Calculated properties

Cu₂LiAu (space group P4/mmm, tetragonal) by PBEsol => elastic modulus C13 105.1 GPa, elastic modulus C33 177.8 GPa, elastic modulus C44 67.14 GPa, Drude ħω_p (rms average over x, y and z) 7.108 eV, Drude plasma frequency for light polarized in the basal plane 7.098 eV, c-axis Drude plasma frequency 7.128 eV